First-principles data

CsRb3AuI2Cl [Pm]; SevenNet-l3i5+D3(BJ) (machine-learned potential); volume: 45.0 Å³/atom
CaLaInSn [F-43m]; BEEF-vdW; volume: 30.6 Å³/atom
AlRuBiLaO6 [R3]; MACE-MPA-0 (machine-learned potential); volume: 12.1 Å³/atom
InB4N5 [Imm2], 1.5 GPa; SCAN+rVV10; volume: 7.3 Å³/atom
Cs2LiWF6 [Fm-3m]; DFT-r2SCAN; volume: 16.0 Å³/atom
antiperovskite Sr3SnO [Pm-3m]; PBEsol+D3; volume: 25.9 Å³/atom
GaTi3B [Pm-3m]; mBEEF; volume: 15.1 Å³/atom
Pt4Si [I4/m]; PET-MAD-S 1.6 (machine-learned potential); volume: 15.3 Å³/atom
ordered CoGa0.5Al0.5 [Fm-3m]; DFT-r2SCAN; volume: 11.3 Å³/atom
Pb2CdI6 [P-31m], -0.75% biaxial strain in the (0001) plane; DFT (LDA); volume: 37.5 Å³/atom
Rb2YSbTe4 [P2/m]; DFT-r2SCAN; volume: 37.8 Å³/atom
PbSc2 [P6_3/mmc]; DFT-HSE06; volume: 23.4 Å³/atom
Co4GaAlSn2 [Pmmm]; PET-OMat-S (machine-learned potential); volume: 13.8 Å³/atom
LiNbO3-type SnZnO3 [R3c]; PET-OMAD-S+D3(BJ) (machine-learned potential); volume: 11.1 Å³/atom
Pb5MgSSe5 [P2/m], (001)-plane biaxial strain: +4.5%; DFT-HSE06; volume: 28.7 Å³/atom
Sr2SiO4 [I4/mmm]; HISS; volume: 11.8 Å³/atom
AuLu2Hf [P4/mmm]; WC; volume: 22.4 Å³/atom
ordered Mg0.75Zn0.25O [C2/m], 1.5 GPa; rigid-ion Morse (force field); volume: 9.3 Å³/atom
Cu3RhHf2 [P4mm]; vdW-DF3-opt1; volume: 14.9 Å³/atom
Ni2SrSi2 [I4/mmm]; DFT-r2SCAN; volume: 16.7 Å³/atom
Ni7Ge [Fm-3m]; DFT-PBEsol; volume: 10.7 Å³/atom
Fr5HF4 [I4/m]; DFT-PBEsol; volume: 28.9 Å³/atom
TiTaMo2 [F-43m]; DFT-PBEsol; volume: 15.8 Å³/atom
ZnAgNiSr [R3m]; DFT-HSE06; volume: 22.1 Å³/atom
MgAl2Si2 [P-3m1]; DFT-HSE06; volume: 19.0 Å³/atom
AlAu2 [P-62m]; EAM (force field) (remark: doubtful: it relaxed to a cell whose proportions differ from the given one's by over 8%); volume: 17.2 Å³/atom
InAlO3 [Pm-3m]; MS2; volume: 9.9 Å³/atom
Pd2ZrCeSb2 [C2/m], uniaxial [11-20] strain of +1.5%; SevenNet-l3i5 (machine-learned potential); volume: 22.3 Å³/atom
Bi2STeF2 [P3m1]; PET-MAD-S 1.6+D3(BJ) (machine-learned potential); volume: 24.2 Å³/atom
PdNbTa [P4/nmm]; SG4; volume: 16.6 Å³/atom
KSe [Immm]; PET-MAD-S 1.6 (machine-learned potential); volume: 37.1 Å³/atom
W3V2C5 [P-6m2]; optB86b-vdW; volume: 10.0 Å³/atom